In the lab, CaCO3 (Pnma) shows a refractive index of 1.63 (aragonite, at 589 nm, average over directions) and a size of the birefringence of 0.153 (aragonite, single crystal, average value for the natural mineral). In the lab, CaCO3 (calcite, R-3c) shows an electronic permittivity of 2.182 (along c, extrapolated from visible refractive index, refractive index dispersion). When CaCO₃ in #62 is calculated with r²SCAN shifted to the HSE06 gap, the refractive index at long wavelengths is 1.61, the electronic permittivity is 2.60, the refractive index at 589 nm is 1.63, the birefringence at long wavelengths is 0.117, the birefringence at 589 nm is 0.122 and the Abbe number is 66.
When Ag₃Sb₂F₁₈ in #14 is calculated with r²SCAN+rVV10 shifted to the HSE06 gap, the refractive index at long wavelengths is 1.76, the electronic permittivity is 3.09, the refractive index at 589 nm is 1.90, the birefringence at long wavelengths is 0.296, the birefringence at 589 nm is 0.437 and the onset of direct absorption at 1 per μm is 2.47 eV.
When Fr₂KLaBr₆ in #225 is calculated with r²SCAN+rVV10 shifted to the HSE06 gap, the refractive index at long wavelengths is 1.72, the electronic permittivity is 2.94, the refractive index at 589 nm is 1.75, the Abbe number is 31, the onset of direct absorption at 1 per μm is 5.39 eV and the computed onset above band gap is 0.09 eV.
We ran r²SCAN shifted to the HSE06 gap on NaAg₂AsS₄ in #121 and found that its refractive index at long wavelengths is 2.39, its electronic permittivity is 5.73, its refractive index at 589 nm is 2.66, its birefringence at long wavelengths is 0.005, its birefringence at 589 nm is 0.045 and its onset of direct absorption at 1 per μm is 2.33 eV.
We ran r²SCAN shifted to the HSE06 gap on HoAgSe₂ in #19 and found that its refractive index at long wavelengths is 2.71, its electronic permittivity is 7.35, its refractive index at 589 nm is 2.99, its birefringence at long wavelengths is 0.091, its birefringence at 589 nm is 0.098 and its onset of direct absorption at 1 per μm is 2.67 eV.
When Rb₃Ag₃P₂ in #166 is calculated with r²SCAN+rVV10 shifted to the HSE06 gap, the refractive index at long wavelengths is 2.61, the electronic permittivity is 6.83, the refractive index at 589 nm is 3.22, the birefringence at long wavelengths is 0.120, the birefringence at 589 nm is 0.516 and the onset of direct absorption at 1 per μm is 2.01 eV.
We ran r²SCAN shifted to the HSE06 gap on Tl₂RhF₅ in #15 and found that its refractive index at long wavelengths is 1.89, its electronic permittivity is 3.59, its refractive index at 589 nm is 1.96, its birefringence at long wavelengths is 0.086, its birefringence at 589 nm is 0.130 and its Abbe number is 18.
Measurements on MnSiF6(H2O)6 (phase not stated) find a refractive index of 1.357 (at 589 nm). When MnSiF₆·6H₂O in #147 is calculated with r²SCAN+U+rVV10 shifted to the HSE06 gap, the refractive index at long wavelengths is 1.38, the electronic permittivity is 1.91, the refractive index at 589 nm is 1.39, the birefringence at long wavelengths is 0.018, the birefringence at 589 nm is 0.018 and the Abbe number is 95.
We ran r²SCAN+rVV10 shifted to the HSE06 gap on C₁₅H₁₀BrNO₂ in #9 and found that its refractive index at long wavelengths is 1.83, its electronic permittivity is 3.35, its refractive index at 589 nm is 1.90, its birefringence at long wavelengths is 0.378, its birefringence at 589 nm is 0.471 and its Abbe number is 15.
We ran r²SCAN+rVV10 shifted to the HSE06 gap on Y₂Te₃ in #11 and found that its refractive index at long wavelengths is 2.83, its electronic permittivity is 8.00, its refractive index at 589 nm is 3.55, its birefringence at long wavelengths is 0.115, its birefringence at 589 nm is 0.398 and its onset of direct absorption at 1 per μm is 1.93 eV.
When LiMg2HgF8 in Cmmm is calculated with r²SCAN shifted to the HSE06 gap, the refractive index at long wavelengths is 1.73, the electronic permittivity is 2.99, the refractive index at 589 nm is 2.37, the birefringence at long wavelengths is 0.417, the birefringence at 589 nm is 1.250 and the onset of direct absorption at 1 per μm is 1.77 eV.
We ran r²SCAN+rVV10 shifted to the HSE06 gap on Pd₂N₂F₃ in #12 and found that its refractive index at long wavelengths is 3.23, its electronic permittivity is 10.4, its birefringence at long wavelengths is 2.790, its birefringence at 589 nm is 0.997, its onset of direct absorption at 1 per μm is 0.86 eV and its computed onset above band gap is 0.06 eV.